## As3 Cd2 P1 Si2 (C2, no. 5)
HSE06 results
ΔEf: -0.21 eV/atom

## LiSm2Rh2 (Immm)
r²SCAN results
ΔEf: -0.62 eV/atom

## Ca2Fe7O11 (C2/m)
r²SCAN results
ΔEf: -1.92 eV/atom

## intermetallic Zr₃V₄Fe₂ (P1̄, no. 2)
r²SCAN results
ΔEf: -0.07 eV/atom